First-principles data

Al₂In₂NP₃ (Pmm2, No. 25) (+3% [010] uniaxial strain) was studied in PBEsol (remark: without LO-TO splitting), where its highest Γ-point phonon frequency equals 632 1/cm.
Within PET-OMat-S (machine-learned potential), Zn₂Cd₄Se₅Te (P3m1, No. 156) (remark: without LO-TO splitting) is found to have a highest Γ-point phonon frequency of 208 1/cm.